First-principles data

Within HSE06-D3(BJ) on r2SCAN+rVV10 geometries, an untwisted (0°) bilayer of PtS2 atop GaS with the bottom-to-top stacking sequence AbbA CaB (sites lettered from the bottom, anions in capitals, strained to a common lattice) (remark: not checked against measurements; sensitive to the layer spacing, which this method didn't relax) is found to have a stacking energy relative to AbbA BcA of 5.93 meV per unit cell.